Calculated properties

Q: What does r²SCAN give for Li4Be3O5 (space group C2)?
A: The shear elastic modulus is 87 GPa and the modulus of elasticity in tension is 212 GPa.

Q: What does r²SCAN give for Zr7N8 (space group No. 63)?
A: The shear elastic modulus is 136.2 GPa and the modulus of elasticity in tension is 344 GPa.